First-principles data

When a sheet of SnBiSbTe4 [R3m] (1 layer) is calculated with DFT (LDA), the calculated lowest direct bandgap is 0.322 eV.
When the CsInO2(11-20) surface [P63/mmc, No. 194] (6.8 Å thick layer) is calculated with DFT-PBEsol, the surface formation energy is 0.41 J m-2.
We ran MACE-MPA-0 (machine-learned potential) on GaO3Sc [R-3, No. 148] and found that its mean atomic volume is 11.1 Å³/atom.
When BiCuOSe [P4/nmm, No. 129] is calculated with DFT-PBEsol (remark: doubtful: it includes the strain energy of another functional's geometry), the ΔEf is -0.68 eV atom⁻¹.
We ran r2SCAN+D3(BJ) on a free-standing 2D crystal of AlSe [C2/m, No. 12] (2 ML) and found that its VBM depth below vacuum is 5.20 eV.
When the (010) surface of GeSi2N4 [P21/m] (7.4 Å film) is calculated with DFT-PBE (remark: doubtful: it includes the strain energy of another functional's geometry), the surface formation energy is 2.40 J m-2.
We ran PBE0@PBE on Se substituting for S in Ag4HfS4 [I-42m] (1 in 16) and found that its calculated largest gap near EF is 2.896 eV and its calculated ε(lowest unoccupied) − ε(highest occupied) is 2.896 eV.
We ran DFT-PBEsol on the wurtzite CSi(10-10) surface (13.3 Å layer with hydrogen surface passivation) and found that its electron affinity (EA) is 2.48 eV.
We ran DFT-PBE on a (001)-oriented film of CV (thickness: approx. 8 Å) and found that its work function φ is 4.19 eV.
When Cr3Fe4S8Ti [P-3m1, No. 164] is calculated with DFT-PBE (remark: not the ground state; doubtful: the average over energy may be far from the value at the Fermi level itself, and can even change the other way), the spin polarisation of the electronic states near the Fermi level is -65.63 %.
When a free-standing 2D crystal of AsIIr [P3m1, No. 156] (3 ML) is calculated with DFT-PBE (remark: doubtful), the work function φ is 4.37 eV.
We ran revTPSS on Ag on the Pd site in PdPtSi [I-4m2, No. 119] (substitution level 1/8) (remark: doubtful: it includes the strain energy of another functional's geometry) and found that its substitution energy is 1.68 eV.
We ran DFT-PBEsol on the (001) surface of Pd [Fd-3m] (6.6 Å film) and found that its D(E) averaged from about 0.2 eV below to about 0.2 eV above EF is 1.715 states/eV per atom.
When a neutral Ge-on-Pt antisite (site 3 of 5) in GePdPt7Si7 [Pm, No. 6] (pure-element reservoirs, 32-atom supercell) is calculated with DFT (r2SCAN), the ΔEf is 3.38 eV.
We ran DFT-PBEsol on the neutral Ge vacancy in Ge3N8Si3 [P-6, No. 174] (pure-element reservoirs, 28-atom supercell) and found that its ΔEf is 9.44 eV.
We ran DFT (LDA) on CaC2 [Cmcm] and found that its D(E) averaged from about 0.2 eV below to about 0.2 eV above EF is 0.190 states/eV per atom.
We ran DFT-PBEsol on Hf3ZrN4 [P4/mmm] and found that its D(E) averaged from about 0.4 eV below to about 0.4 eV above EF is 0.312 states/eV per atom.
When a free-standing 2D crystal of CdCl2 [P-4m2, No. 115] (2 ML) is calculated with r2SCAN+rVV10 (remark: doubtful: the cell may not be fully relaxed), the calculated energy gap is 3.87 eV. In experiments on bulk CdCl2 (phase not stated), the band gap is 6.7 eV (35 K, approximate, onset of interband transition above exciton peak, reflectance).
When the t-O2Zr(100) surface (5.3 Å thick layer) is calculated with DFT (LDA), the calculated energy gap is 2.57 eV. When bulk O2Zr (tetragonal, P42/nmc) is measured, the band gap is 5.8 eV.
When the C3HfTa2(10-10) surface [P-3m1, No. 164] (11.0 Å thick layer) is calculated with WC, the D(E) averaged from about 0.2 eV below to about 0.2 eV above EF is 0.278 states/eV per atom.
We ran DFT (LDA) on P on the N site (next to 4 Hf and 2 Ti) in Hf3N4Ti [I4/mmm, No. 139] (substitution level 1/16) and found that its D(E) averaged from about 0.4 eV below to about 0.4 eV above EF is 0.376 states/eV per atom.
We ran DFT-PBEsol on the BaHfTe3(100) surface [Pnma, No. 62] (8.0 Å thick layer) and found that its electron affinity (EA) is 4.53 eV.
When the neutral C vacancy (site 2 of 3) in C3Ge2Pb [P3m1, No. 156] (supercell of 24 atoms) is calculated with DFT (r2SCAN), the D(E) averaged from about 0.4 eV below to about 0.4 eV above EF is 0.202 states/eV per atom.
When Fe on the W site in B4ThW [Cmmm, No. 65] (substitution level 1/4) is calculated with DFT-PBEsol, the substitution energy is 0.54 eV.